First-principles data

1. tetragonal (P42/nmc) phase of ZrO₂ doped with Zn on 3.12% of cation sites, with 1.56% of the O sites vacant for charge compensation, epitaxial constraint: polar phase (001), biaxial strain -2%, orientation of lowest energy for this phase, 1 SQS, Zr₃₁ZnO₆₃: PBEsol (remark: not checked against measurements) pseudocubic lattice parameter, shortest axis 4.948 Å, b_pc (a_pc ≤ b_pc ≤ c_pc) 5.146 Å, longest pseudocubic lattice constant 5.191 Å
2. Hf₀.₅Zr₀.₅O₂ + 6.25 at.% Ce (cation basis), orthorhombic Pbca, antipolar, σ = 0, single SQS configuration, Hf₁₅Zr₁₅Ce₂O₆₄: r²SCAN pseudocubic lattice parameter, shortest axis 5.056 Å, b_pc (a_pc ≤ b_pc ≤ c_pc) 5.107 Å, longest pseudocubic lattice constant 5.267 Å
3. O-deficient, Ca-doped monoclinic HfO₂ (P21/c), 3.12% of cation sites holding Ca and 1.56% of O sites empty for charge neutrality, epitaxial constraint: polar phase (001), biaxial strain -1%, orientation of lowest energy for this phase, 1 SQS, Hf₃₁CaO₆₃: r²SCAN (remark: not checked against measurements) pseudocubic lattice parameter, shortest axis 4.983 Å, b_pc (a_pc ≤ b_pc ≤ c_pc) 5.198 Å, longest pseudocubic lattice constant 5.329 Å
4. (La, Ge)-codoped ZrO₂ in the antipolar Pbca structure (6.25% and 3.12% cation substitution, respectively, with compensating vacancies at 1.56% of O sites), σ = 0, single SQS configuration, Zr₂₉La₂GeO₆₃: PBEsol (remark: not checked against measurements) pseudocubic lattice parameter, shortest axis 5.051 Å, b_pc (a_pc ≤ b_pc ≤ c_pc) 5.105 Å, longest pseudocubic lattice constant 5.255 Å
5. polar o-Hf₀.₅Zr₀.₅O₂ with 6.25% of the cations replaced by Ti, epitaxial constraint: polar phase (001), biaxial strain +2%, orientation of lowest energy for this phase, 1 SQS, Hf₁₅Zr₁₅Ti₂O₆₄: r2SCAN+rVV10 (remark: not checked against measurements) pseudocubic lattice parameter, shortest axis 4.972 Å, b_pc (a_pc ≤ b_pc ≤ c_pc) 5.119 Å, longest pseudocubic lattice constant 5.348 Å
6. tetragonal (P42/nmc) phase of Hf₀.₅Zr₀.₅O₂ doped with Mg on 6.25% of cation sites, with 3.12% of the O sites vacant for charge compensation, σ = 0, single SQS configuration, Hf₁₅Zr₁₅Mg₂O₆₂: PBEsol (remark: not checked against measurements) pseudocubic lattice parameter, shortest axis 5.060 Å, b_pc (a_pc ≤ b_pc ≤ c_pc) 5.064 Å, longest pseudocubic lattice constant 5.138 Å
7. Ba-doped antipolar orthorhombic Pbca ZrO₂ with 3.12% Ba on the cation sites and 1.56% charge-compensating O vacancies on the O sites, epitaxial constraint: polar phase (111), biaxial strain 0%, orientation of lowest energy for this phase, 1 SQS, Zr₃₁BaO₆₃: r2SCAN+rVV10 (remark: not checked against measurements) pseudocubic lattice parameter, shortest axis 5.050 Å, b_pc (a_pc ≤ b_pc ≤ c_pc) 5.119 Å, longest pseudocubic lattice constant 5.287 Å
8. monoclinic (P21/c) Hf0.5Zr0.5O2 with Ce on 6.25% of the cation sites, clamped to the polar phase's (001) plane at +1% biaxial strain, in its own lowest orientation, one quasi-random Hf15Zr15Ce2O64 cell: LDA (remark: not checked against measurements) pseudocubic lattice parameter, shortest axis 5.075 Å, b_pc (a_pc ≤ b_pc ≤ c_pc) 5.202 Å, longest pseudocubic lattice constant 5.267 Å
9. antipolar orthorhombic (Pbca) HfO2 with Si on 12.5% of the cation sites, with the dopants clustered on neighbouring sites, variable-cell relaxation to zero stress, Hf₂₈Si₄O₆₄ supercell: r²SCAN (remark: not checked against measurements) pseudocubic lattice parameter, shortest axis 4.975 Å, b_pc (a_pc ≤ b_pc ≤ c_pc) 5.028 Å, longest pseudocubic lattice constant 5.186 Å
10. O-deficient, Gd-doped monoclinic HfO₂ (P21/c), 6.25% of cation sites holding Gd and 1.56% of O sites empty for charge neutrality, epitaxial constraint: polar phase (111), biaxial strain +3%, orientation of lowest energy for this phase, 1 SQS, Hf₃₀Gd₂O₆₃: r2SCAN+rVV10 (remark: not checked against measurements) pseudocubic lattice parameter, shortest axis 4.996 Å, b_pc (a_pc ≤ b_pc ≤ c_pc) 5.154 Å, longest pseudocubic lattice constant 5.329 Å
11. tetragonal (P42/nmc) phase of HfO₂ doped with Pb on 9.38% of cation sites, with 4.69% of the O sites vacant for charge compensation, σ = 0, single SQS configuration, Hf₂₉Pb₃O₆₁: HSE06 (remark: not checked against measurements; the tetragonal cell is distorted, and is tetragonal only on average) pseudocubic lattice parameter, shortest axis 5.111 Å, b_pc (a_pc ≤ b_pc ≤ c_pc) 5.118 Å, longest pseudocubic lattice constant 5.181 Å
12. HfO₂:In,Nb (12.5 and 12.5 cat%, respectively) in the monoclinic P21/c phase, σ = 0, single SQS configuration, Hf₂₄In₄Nb₄O₆₄: HSE06 (remark: not checked against measurements) pseudocubic lattice parameter, shortest axis 5.119 Å, b_pc (a_pc ≤ b_pc ≤ c_pc) 5.157 Å, longest pseudocubic lattice constant 5.312 Å
13. tetragonal Hf₀.₅Zr₀.₅O₂ (P42/nmc), epitaxial constraint: polar phase (101), biaxial strain +2%, orientation of lowest energy for this phase, 1 SQS, Hf₁₆Zr₁₆O₆₄: LDA (remark: not checked against measurements; the tetragonal cell is distorted, and is tetragonal only on average) pseudocubic lattice parameter, shortest axis 5.018 Å, b_pc (a_pc ≤ b_pc ≤ c_pc) 5.097 Å, longest pseudocubic lattice constant 5.127 Å
14. vacancy-compensated N-doped tetragonal HfO₂ (P42/nmc), with N on 6.25% of anion sites and vacancies on 3.12% of O sites, variable-cell relaxation to zero stress, Hf₃₂O₅₈N₄ supercell: PBEsol (remark: not checked against measurements; the tetragonal cell is distorted, and is tetragonal only on average) pseudocubic lattice parameter, shortest axis 5.058 Å, b_pc (a_pc ≤ b_pc ≤ c_pc) 5.078 Å, longest pseudocubic lattice constant 5.123 Å
15. sub-stoichiometric tetragonal Hf₀.₇₅Zr₀.₂₅O₂ (P42/nmc) with 1.56% uncompensated vacancies on O sites, σ = 0, single SQS configuration, Hf₂₄Zr₈O₆₃: LDA (remark: not checked against measurements) pseudocubic lattice parameter, shortest axis 5.008 Å, b_pc (a_pc ≤ b_pc ≤ c_pc) 5.008 Å, longest pseudocubic lattice constant 5.101 Å
16. tetragonal (P42/nmc) phase of ZrO₂ doped with La on 6.25% of cation sites, with 1.56% of the O sites vacant for charge compensation, epitaxial constraint: polar phase (001), biaxial strain -3%, orientation of lowest energy for this phase, 1 SQS, Zr₃₀La₂O₆₃: r²SCAN (remark: not checked against measurements) pseudocubic lattice parameter, shortest axis 4.946 Å, b_pc (a_pc ≤ b_pc ≤ c_pc) 5.157 Å, longest pseudocubic lattice constant 5.315 Å
17. La-doped antipolar orthorhombic Pbca Hf₀.₅Zr₀.₅O₂ with 6.25% La on the cation sites and 1.56% charge-compensating O vacancies on the O sites, epitaxial constraint: polar phase (001), biaxial strain +2%, orientation of lowest energy for this phase, 1 SQS, Hf₁₅Zr₁₅La₂O₆₃: r²SCAN (remark: not checked against measurements) pseudocubic lattice parameter, shortest axis 4.982 Å, b_pc (a_pc ≤ b_pc ≤ c_pc) 5.179 Å, longest pseudocubic lattice constant 5.404 Å
18. ZrO₂:Lu,Ta (3.12 and 3.12 cat%, respectively) in the monoclinic P21/c phase, σ = 0, single SQS configuration, Zr₃₀LuTaO₆₄: PBEsol (remark: not checked against measurements) pseudocubic lattice parameter, shortest axis 5.128 Å, b_pc (a_pc ≤ b_pc ≤ c_pc) 5.210 Å, longest pseudocubic lattice constant 5.295 Å
19. monoclinic (P21/c) ZrO2 with Sc on 6.25% of the cation sites and compensating vacancies on 1.56% of the O sites, clamped to the polar phase's (111) plane at +1% biaxial strain, in its own lowest orientation, one quasi-random Zr30Sc2O63 cell: r2SCAN+rVV10 (remark: not checked against measurements) pseudocubic lattice parameter, shortest axis 4.959 Å, b_pc (a_pc ≤ b_pc ≤ c_pc) 5.103 Å, longest pseudocubic lattice constant 5.316 Å
20. monoclinic (P21/c) Hf0.5Zr0.5O2 with Ga on 12.5% of the cation sites and Nb on 12.5% of the cation sites, stress-free, one quasi-random Hf12Zr12Ga4Nb4O64 cell: PBEsol (remark: not checked against measurements) pseudocubic lattice parameter, shortest axis 5.066 Å, b_pc (a_pc ≤ b_pc ≤ c_pc) 5.110 Å, longest pseudocubic lattice constant 5.290 Å
21. ZrO₂:La,Ta (6.25 and 6.25 cat%, respectively) in the monoclinic P21/c phase, epitaxial constraint: polar phase (001), biaxial strain -2%, orientation of lowest energy for this phase, 1 SQS, Zr₂₈La₂Ta₂O₆₄: LDA (remark: not checked against measurements) pseudocubic lattice parameter, shortest axis 4.951 Å, b_pc (a_pc ≤ b_pc ≤ c_pc) 5.125 Å, longest pseudocubic lattice constant 5.328 Å
22. tetragonal ZrO₂:Al,V (P42/nmc, 6.25% Al and 6.25% V relative to all cations), σ = 0, single SQS configuration, Zr₂₈Al₂V₂O₆₄: LDA (remark: not checked against measurements; the tetragonal cell is distorted, and is tetragonal only on average) pseudocubic lattice parameter, shortest axis 5.019 Å, b_pc (a_pc ≤ b_pc ≤ c_pc) 5.032 Å, longest pseudocubic lattice constant 5.139 Å
23. O-deficient, Mn-doped monoclinic Hf₀.₅Zr₀.₅O₂ (P21/c), 3.12% of cation sites holding Mn and 1.56% of O sites empty for charge neutrality, σ = 0, single SQS configuration, Zr₁₆Hf₁₅MnO₆₃: HSE06 (remark: not checked against measurements) pseudocubic lattice parameter, shortest axis 5.143 Å, b_pc (a_pc ≤ b_pc ≤ c_pc) 5.183 Å, longest pseudocubic lattice constant 5.313 Å
24. antipolar orthorhombic (Pbca) ZrO2 with Te on 3.12% of the cation sites, stress-free, one quasi-random Zr31TeO64 cell: r²SCAN (remark: not checked against measurements) pseudocubic lattice parameter, shortest axis 5.056 Å, b_pc (a_pc ≤ b_pc ≤ c_pc) 5.108 Å, longest pseudocubic lattice constant 5.278 Å